Simulation summary

Crystal & Case & Theory & WBI of the Si–N bond to the leaving group & IAO atomic charge at the Si centre [e] & net atomic charge of the leaving N from IAO population analysis [e] & Wiberg bond index of the newly formed Si–F bond \\
\hline
second intermediate in the aqueous cleavage of the Si-N bond of Si(CH3)2(NH2)-NHSiH3 (a cluster model of SiCN) by two HF & 3 further explicit waters, etchant at 1 mol/L, its parts already together, associative path; at this point: adduct & ωB97M-V/SMD//B3LYP-D4 & 0.43 & 1.65 & -0.95 & 0.58 \\